First-principles data

With PET-OMAD-S (machine-learned potential), we obtain for a two-dimensional structure of C (+2% uniaxial strain in its plane, at right angles to a shortest lattice vector, other dimensions held) a lowest Γ-point phonon frequency excluding acoustic modes (imaginary reported as negative) of 880.0 cm-1. Calculations on TiRuO₃ (space group No. 161) (at 5 GPa) with PW91 yield a volume per atom of 10 Å3/atom. With PET-OMat-S (machine-learned potential), we obtain for layered perovskite LiLaNb₂O₇ (space group No. 119) a volume per atom of 14 Å3/atom. Calculations on InMnBr3 (space group R3m) with DFT-PBE (remark: not the ground state) yield a net magnetic moment μ of 1.0 μB per atom.